Calculated properties

Compound & System & Method & Remark & Energy (enthalpy) relative to AbA BcB stacking [meV per unit cell] & Interlayer spacing between the facing atomic planes [Å] \\
\hline
0°-aligned MoS$_2$/MoS$_2$ bilayer with both layers on AbA sites & at 2 GPa vertical pressure, sites listed from the bottom up, capitals for anions & rev-vdW-DF2 & not checked against measurements; sensitive to the choice of valence shells & 135.85 & 3.411 \\
stack of two identically oriented WSe$_2$ monolayers with an interlayer registry halfway between AbA BcB and AbA CaC & at 1 GPa vertical pressure, sites listed from the bottom up, capitals for anions & rev-vdW-DF2 & not checked against measurements; sensitive to the choice of valence shells & 23.07 & 3.175 \\
parallel bilayer of H-MoTe2 in AbA AbA stacking & at 4 GPa vertical pressure, sites listed from the bottom up, capitals for anions & optB86b-vdW & not checked against measurements; sensitive to the choice of valence shells & 276.53 & 3.732 \\
0°-aligned WS$_2$/WS$_2$ bilayer with both layers on AbA sites & at 1 GPa vertical pressure, sites listed from the bottom up, capitals for anions & LDA & not checked against measurements & 100.60 & 3.501 \\